Within DFT-PBE, DyMnZn4 [Pmma] is found to have a unit-cell edge length a of 7.596 angstrom, a b lattice parameter of 3.980 angstrom and a c of 6.988 angstrom.